scalar-relativistic ωB97M-V gives an isolated pair of neutral Mn and Se atoms (lowest electronic state found, relative to the separate atoms) (remark: not checked against measurements) an interaction energy (0.25 Å apart) of 8923.2 eV, an interaction energy (0.3 Å apart) of 5832.2 eV, an interaction energy (0.35 Å apart) of 4011.9 eV, an interaction energy (0.4 Å apart) of 2715.0 eV, an interaction energy (0.45 Å apart) of 1892.1 eV and an interaction energy (0.5 Å apart) of 1363.0 eV. transition-state theory with Eckart tunneling on PBE0-D3(BJ)//ωB97X-D3(BJ) gives the gas-phase protolysis MoOF4 + HN(CH3)2 → MoO(N(CH3)2)F3 + HF (remark: the same calculation in ωB97M-V missed its lab check on rates) a log10 of the rate constant in cm³ molecule⁻¹ s⁻¹ (100 °C, high-pressure limit) of -17.7, a log10 of the rate constant in cm³ molecule⁻¹ s⁻¹ (200 °C, high-pressure limit) of -16.9, a log10 of the rate constant in cm³ molecule⁻¹ s⁻¹ (300 °C, high-pressure limit) of -16.4 and a log10 of the rate constant in cm³ molecule⁻¹ s⁻¹ (400 °C, high-pressure limit) of -16.1. transition-state theory on r²SCAN+rVV10 predicts that MoCl5 adsorbed on a full inhibitor layer of methanesulfonic acid (bound by MeSO3H + OH* → CH3SO3* + H2O; 3.6 per nm²) on amorphous Al2O3 with 7.2 OH per nm² (1.11 nm² cell, gas at 10 Pa) (remark: not checked against measurements; one patch of a glass that a learned potential made; the slab has a lower form; with estimated vibrations) has a log10 of the equilibrium fractional coverage by the intact molecule, ignoring reactions (400 °C) of -7.5. LDA + Kubo-Greenwood on PBEsol geometries gives randomly placed Hf vacancies in Al3Hf (I4/mmm) (D022 structure, 6.2 per 100 lattice sites, or 25% of the Hf sites, atoms at rest, averaged over directions) (remark: not checked against measurements) a residual resistivity of 123 μΩ cm and a residual resistivity per defect concentration of 20 μΩ cm per % of sites. r²SCAN+rVV10 predicts that pseudomorphic Rh on Cu(100) (remark: this method missed its lab check on wetting) has an energy per atom to add monolayer 3 from the unstrained bulk metal of 0.12 eV. r²SCAN on HSE06 geometries gives interstitial Co in 4H-SiC (P63mc) (4H polytype, charge +1, spin 1, about C3v symmetry, nucleus: C with 4 Si at 1.89 to 1.95 Å and 1 Co at 2.29 Å, 2.29 Å from the atom with the most spin, mean of 3 alike) a net spin on the atom (in its Voronoi cell) of 0.049 electrons. transition-state theory on rev-vdW-DF2//r²SCAN+rVV10 predicts that the reaction Ru(tmm)(CO)3 → Ru(tmm)(CO)2* + CO* (Ru(tmm)(CO)3 = tricarbonyl(trimethylenemethane)ruthenium) at a full inhibitor layer of N,N-dimethylaniline (bound by PhNMe2 → C8H10N* + ½ H2; 2.2 per nm²), less one molecule per cell, on bare TiN(100) surface (supercell area 1.78 nm², p_gas = 10 Pa) (remark: not checked against measurements; its electronic state is in doubt; with estimated vibrations) has a Arrhenius activation energy of the reaction from the adsorbed state (250 °C) of 0.49 eV, a log10 of the rate constant of the reaction from the adsorbed state in s⁻¹ (250 °C) of 8.3, a log10 of the reverse rate constant in s⁻¹ (250 °C) of 9.9 and a log10 of the forward rate per site in s⁻¹, ignoring the reverse reaction (250 °C) of 1.0. PBEsol ΔSCF on r²SCAN+rVV10 geometries gives a C atom (in C5CrO5; bonded to O and Cr, and to 2 Ru of the surface) of reacted Cr(CO)6 (split into C5CrO5 (on Al and Ru) and CO (on Al and Ru)) on bare RuAl(110) (coverage 1.00 per nm²) (remark: its lab check passed, but had no case like this; other products may be lower) a core-level C 1s binding energy (from the Fermi level, calibrated to one measured line) of 285.42 eV. RPBE//rev-vdW-DF2 gives OSiO adsorbed on Al-terminated γ-TiAl(110) (remark: the same calculation in rev-vdW-DF2 missed its lab check) a formation energy (against H2O(g), SiH4(g) and H2(g)) of -2.05 eV. r²SCAN+rVV10 predicts that HNEt2 adsorbed on α-quartz SiO2(0001) with 9.7 geminal silanols per nm² (adsorbed without dissociation, 0.70/nm²) (remark: at best metastable, as a reacted form is lower in r2SCAN+rVV10) has a shortest hydrogen bond (O-H···N, from the surface's H to the acceptor) of 1.48 Å, a largest change in C-N bond length on adsorption of 0.022 Å and a largest change in C-H bond length on adsorption of -0.012 Å. HSE06 (relaxed in HSE06) predicts that an O vacancy holding two H in amorphous Ga2O3 (site-averaged value) (remark: a learned potential made the glass; not checked against measurements; the RPA puts such levels lower in energy) has a transition level below conduction band (+2/0) of 0.23 eV and a transition level below conduction band (+2/0, after any downhill hop at each charge) of 0.33 eV. r²SCAN with semicore states predicts that a Zn atom (bonded to 4 O at 1.87 to 2.12 Å) in amorphous InGaZnO4 (cooled at 270 K/ps) (defect-free, quenched sample 6) (remark: such values missed their lab check; a learned potential made the glass; the sign means little, as η is near 1) has a quadrupole coupling C_Q of ⁶⁷Zn of -32.3 MHz. rev-vdW-DF2 gives SiClF3* on Co/Si-terminated CoSi(100) (remark: this method missed its lab check on binding energies) a harmonic free energy of adsorption at 10 Pa (200 °C) of 0.78 eV, a harmonic free energy of adsorption at 10 Pa (300 °C) of 1.01 eV and a harmonic free energy of adsorption at 10 Pa (400 °C) of 1.24 eV. HSE06 (partly with r²SCAN force constants) + T-matrix and Boltzmann transport gives Ru on Si's site in zinc-blende GeSi (F-43m) (ordered model, neutral, 1e20 defects/cm³) (remark: the same calculation in r2SCAN missed its lab check; from a small supercell, whose images affect the defect strongly; the real, disordered material conducts heat much less well) a lattice thermal conductivity at 300 K (with only the defect's mass change) of 70.2 W/(m K) and a lattice thermal conductivity at 300 K (with only the defect's force-constant change) of 88.4 W/(m K). transition-state theory with Eckart tunneling on r²SCAN-D4//ωB97X-D3(BJ) predicts that the reaction Rh(CH2CHCH2)3(g) + Si2H6(g) → Rh(CH2CHCH2)2(SiH3)(g) + SiH3CH2CHCH2(g) (remark: not checked against measurements) has a log10 of the rate constant in cm³ molecule⁻¹ s⁻¹ (100 °C, high-pressure limit) of -22.0, a log10 of the rate constant in cm³ molecule⁻¹ s⁻¹ (200 °C, high-pressure limit) of -20.6, a log10 of the rate constant in cm³ molecule⁻¹ s⁻¹ (300 °C, high-pressure limit) of -19.7 and a log10 of the rate constant in cm³ molecule⁻¹ s⁻¹ (400 °C, high-pressure limit) of -19.0. r²SCAN+rVV10 gives the reaction Ru(tmm)(CO)3 → Ru(tmm)(CO)2* + CO* (Ru(tmm)(CO)3 = tricarbonyl(trimethylenemethane)ruthenium) at a full inhibitor layer of hexanethiol (bound by HexSH → C6H13S* + ½ H2; 6.1 per nm²), less one molecule per cell, on clean (111) facet of Cu (supercell area of 1.48 nm²) (remark: an unconfirmed saddle; the inhibitors move aside, over an unknown barrier) a reacting Ru-C distance at the transition state of 2.66 Å and a reacting C-Cu distance at the transition state of 1.85 Å. scalar-relativistic LDA gives a neutral Tc atom interacting with a neutral Hg atom in vacuum (lowest-energy state found, with respect to the isolated atoms) (remark: not checked against measurements) an interaction energy (1.5 Å apart) of 31.85 eV, an interaction energy (1.6 Å apart) of 21.23 eV, an interaction energy (1.8 Å apart) of 8.645 eV, an interaction energy (2 Å apart) of 2.940 eV, an interaction energy (2.2 Å apart) of 0.602 eV and an interaction energy (2.4 Å apart) of -0.426 eV. PBEsol on r²SCAN+rVV10 geometries predicts that Al-doped rutile TiO2 with 2 Al replacing Ti and 1 O vacancy per 8 formula units (most stable structure found, P1 symmetry, (110) film epitaxially constrained to MoO2, axes referred to ideal rutile with a ≤ b) (remark: not checked against measurements) has a mean Born effective charge of Al along a of 3.24 e, a mean Born effective charge of Al along b of 3.12 e, a mean Born effective charge of Al along c of 3.49 e, a mean Born effective charge of Ti along a of 4.90 e, a mean Born effective charge of Ti along b of 4.86 e and a mean Born effective charge of Ti along c of 6.51 e. rev-vdW-DF2 gives NH2(ads) → NH(ads) + H(ads) on Si-terminated tetragonal MoSi2(112) (remark: this method missed its lab check) an activation barrier from the adsorbed reactant of 1.67 eV. rev-vdW-DF2 predicts that Cu substituting for one Ir atom at a depth of 3.8 Å in Ir(100) (remark: this method missed its lab check on pure metals; the real surface reconstructs, unlike this one) has a substitution energy (Cu taken from solid Cu, Ir returned to solid Ir) of 0.52 eV. ωB97M-V without VV10//ωB97X-D3(BJ) gives gaseous ZnMe(CH2tBu) (name: methyl(neopentyl)zinc) (remark: not checked against measurements) a mean static electronic polarizability of 15.2 Å³. r²SCAN on r²SCAN+rVV10 geometries predicts that one Ar atom in amorphous Si36O75H6 cell representing SiO2 with one OH per six silicon atoms (min.-energy site, 1 cell, d(center–nearest atom) = 3.01 Å in pristine glass, min. contact d(Ar···O) = 3.11 Å) (remark: not checked against measurements; the glass is a bond-switching model) has a solution energy (from the free gas, negative if bound) of -0.03 eV. PBEsol ΔSCF on r²SCAN+rVV10 geometries predicts that a Si atom (in C6H16NSi; bonded to 2 H and N, and to Co and Si of the surface) of reacted SiH3(NiPr2) (split into C6H16NSi (on Co and Si) and H (on Co and Si)) on clean Si-Co-Si trilayer-terminated CoSi2(111) (surface concentration Γ = 0.91 nm⁻²) (remark: its lab check passed, but had no case like this; other products may be lower) has a core-level Si 2p3/2 binding energy (from the Fermi level, calibrated to one measured line) of 99.90 eV and a core-level Si 2p3/2 binding-energy shift (relative to the substrate's own line) of 0.33 eV. r²SCAN gives Zr-doped polar orthorhombic (Pca2_1) HfO2 with Zr on 75% of cation sites, the dopants filling adjacent cation planes normal to the polar phase's c axis in turn (fully relaxed Zr24Hf8O64 supercell) a mean static permittivity (at fixed strain) of 24.7, a static permittivity along the long axis a (at fixed strain) of 21.2, a static permittivity along b (at fixed strain) of 26.9 and a static permittivity along the polar axis c (at fixed strain) of 25.9. PBEsol ΔSCF on r²SCAN+rVV10 geometries predicts that a C atom (bonded to O and 2 C, and to Rh of the surface) of intact adsorbed acetone on uncovered (111) face of rhodium (surface concentration Γ = 1.01 nm⁻²) (remark: not checked against measurements) has a core-level C 1s binding-energy shift (relative to C bonded to O and 2 C in gaseous acetone, after adding the adsorbate-free surface's work function) of -3.42 eV. HISS predicts that a vacant N site in GaN (gallium(III) nitride) (μ_tot(q = +3) = 0 μB, μ_tot(q = +2) = 1 μB) (remark: one charge is never the lowest (negative U); this method missed its lab check) has a transition level above valence band (+3/+2) of 0.93 eV and a transition level below conduction band (+3/+2) of 3.13 eV. transition-state theory on HSE06-D3(BJ)//r²SCAN+rVV10 gives MoO2Cl2 adsorbed on a full inhibitor layer of butylamine (bound by BuNH2 → C4H11N*; 1.7 per nm²) on a-Si3N4 with 4.3 NH2/nm² and 4.3 NH/nm² (supercell area of 1.16 nm²) (remark: not checked against measurements; one patch of a glass that a learned potential made; the slab has a lower form; with estimated vibrations) a Arrhenius activation energy of molecular desorption (400 °C) of 1.88 eV, a log10 of the rate constant of molecular desorption in s⁻¹ (250 °C) of -1.2, a log10 of the rate constant of molecular desorption in s⁻¹ (400 °C) of 2.9 and a log10 of the rate constant of molecular desorption in s⁻¹ (550 °C) of 5.4. one-shot HSE06 on r²SCAN+rVV10 orbitals and geometries gives a freestanding Hf0.5Zr0.5O2 membrane with (210) faces and 7 cation layers, derived from the antipolar orthorhombic Pbca polymorph (10.0 x 5.2 x 5.1 Å reference cell for hkl, interleaved Hf and Zr planes, uncovered surfaces) (remark: this method missed its lab check; the k-mesh can miss a band edge) an ionisation energy (from the bulk band edge, face with the higher vacuum level) of 7.27 eV and an ionisation energy (from the bulk band edge, face with the lower vacuum level) of 7.03 eV. r²SCAN gives Cu migration by the interstitial mechanism in wurtzite ZnO (P63mc) (path: the lowest for long-range travel within one plane, charge +1) (remark: a rival form or path lies close; not checked against measurements) a migration barrier at a hydrostatic volume change of -1.5% of 0.434 eV, a migration barrier at a hydrostatic volume change of +1.5% of 0.507 eV, a migration barrier at -2% biaxial strain in the (001) plane of 0.472 eV, a migration barrier at +2% biaxial strain in the (001) plane of 0.498 eV, a migration barrier at -1% strain under uniaxial stress along [100] in the most favourable orientation of 0.472 eV and a migration barrier at +1% strain under uniaxial stress along [100] in the most favourable orientation of 0.467 eV. HISS predicts that one added water molecule (whole or as two hydroxyls) in amorphous Ga-Zn oxide (Ga:Zn = 5:1) (at a site beside a void where it rests at charge 0 as two hydroxyls, with O bonded to Ga at 1.91 Å, Zn at 2.08 Å, and O bonded to Ga at 1.95 Å, Zn at 2.08 Å, Ga at 2.09 Å) (remark: a learned potential made the glass; not checked against measurements, and a related check on crystals missed; one site in one model) has an energy as two hydroxyls less that as the whole molecule of -0.48 eV. one-shot HSE06 on r²SCAN+rVV10 orbitals and geometries predicts that a substrate-free HfO2 film with a thickness of 6 cation layers, cut parallel to the (100) plane of the polar Pca21 crystal (polar axis c, 1×2 cell, bare, doped with 1 La for Hf and 1 interstitial H per 51 Å² cell, dopants in the second cation layer) (remark: not checked against measurements; includes a lasting rearrangement of the host; includes a move of the H to the surface; the k-mesh can miss a band edge) has an ionisation energy (face near the dopants) of 7.60 eV, an ionisation energy (far face) of 8.45 eV, an electron affinity (face near the dopants) of 2.21 eV, an electron affinity (far face) of 3.06 eV and a calculated band gap (counting any surface states) of 5.39 eV. rev-vdW-DF2 gives an ordered monolayer of the phosphonic acid C12H27O3P (R-PO(OH)2 → RPO3H* + ½ H2, R = dodecyl) on clean Co(0001) single-crystal surface (4.76 × 10¹⁴ molecules/cm², 1 per cell) (remark: this kind of calculation missed its lab check; such changes were mostly too negative) a change in work function on coating of -1.60 eV.